NbCoSi (niobium cobalt silicide) in Pnma, orthorhombic; r2SCAN+rVV10; mass per unit volume 7.60 g cm⁻³; cohesive energy 6.23 eV atom⁻¹; electronic density of states at the Fermi level N(EF) 0.249 per eV per atom